Formula, Symmetry, System, Theory, Remark, Calculated gap between filled and empty levels [eV]
NbNi₃Se₄, P4̄3m, "point defect Pt_{Ni}, 1 in 12", TM, "doubtful: the moment doesn't fit the electron count, so bands are partly filled on this k-mesh", 0.000